{"compound": "RbNa2CeBr6", "space_group": "R3", "method": "r2SCAN+U", "electron DOS mass m_de [mₑ]": 38, "effective DOS N_c (T = 300 K) [cm^-3]": 5.9e+21, "gap to the next-higher conduction band in the same spin channel [eV]": 0.00, "exchange splitting between the conduction band minima of the two spin channels [eV]": 0.86, "hole DOS effective mass [mₑ]": 23, "N_V (300 K) [cm^-3]": 2.7e+21}
{"compound": "monoclinic C12H20N2O", "space_group": "P21", "method": "r2SCAN+rVV10", "electron DOS mass m_de [mₑ]": 7.5, "effective DOS N_c (T = 300 K) [cm^-3]": 5.2e+20, "energy separation to the next conduction band [eV]": 0.07, "effective mass of holes [mₑ]": 9.4, "hole DOS effective mass [mₑ]": 6.3, "N_V (300 K) [cm^-3]": 4e+20}
{"compound": "monoclinic calcium hexafluoroplatinate(IV) (CaPtF6)", "space_group": "C2/m", "method": "r²SCAN", "electron DOS mass m_de [mₑ]": 8.8, "effective DOS N_c (T = 300 K) [cm^-3]": 6.6e+20, "energy separation to the next conduction band [eV]": 0.00, "effective mass of holes [mₑ]": 8.7, "hole DOS effective mass [mₑ]": 11, "N_V (300 K) [cm^-3]": 9.1e+20}
{"compound": "triclinic C13H18ClNO2", "space_group": "P-1", "method": "r2SCAN+rVV10", "electron DOS mass m_de [mₑ]": 6.5, "effective DOS N_c (T = 300 K) [cm^-3]": 4.1e+20, "energy separation to the next conduction band [eV]": 0.05, "effective mass of holes [mₑ]": 7.0, "hole DOS effective mass [mₑ]": 9.3, "N_V (300 K) [cm^-3]": 7.2e+20}
{"compound": "tetragonal As4 Ge2 Sn1", "space_group": "P-42m", "method": "r2SCAN+rVV10", "electron DOS mass m_de [mₑ]": 0.23, "effective DOS N_c (T = 300 K) [cm^-3]": 2.7e+18, "energy separation to the next conduction band [eV]": 0.33, "effective mass of holes [mₑ]": 0.35, "hole DOS effective mass [mₑ]": 1.3, "N_V (300 K) [cm^-3]": 3.5e+19}
{"compound": "orthorhombic Na2 S5 Si1 Ti1", "space_group": "Cmc21", "method": "r²SCAN", "electron DOS mass m_de [mₑ]": 4.4, "effective DOS N_c (T = 300 K) [cm^-3]": 2.4e+20, "energy separation to the next conduction band [eV]": 0.00, "effective mass of holes [mₑ]": 1.1, "hole DOS effective mass [mₑ]": 3.2, "N_V (300 K) [cm^-3]": 1.4e+20}
{"compound": "triclinic C18H16O6", "space_group": "P-1", "method": "r2SCAN+rVV10", "electron DOS mass m_de [mₑ]": 5.1, "effective DOS N_c (T = 300 K) [cm^-3]": 2.9e+20, "energy separation to the next conduction band [eV]": 1.69, "effective mass of holes [mₑ]": 5.1, "hole DOS effective mass [mₑ]": 7.1, "N_V (300 K) [cm^-3]": 4.7e+20}
{"compound": "rhombohedral Gd1 O1 Si1", "space_group": "R-3m", "method": "r²SCAN", "electron DOS mass m_de [mₑ]": 1.3, "effective DOS N_c (T = 300 K) [cm^-3]": 3.8e+19, "gap to the next-higher conduction band in the same spin channel [eV]": 0.03, "effective mass of holes [mₑ]": 1.0, "hole DOS effective mass [mₑ]": 2.4, "N_V (300 K) [cm^-3]": 9.3e+19}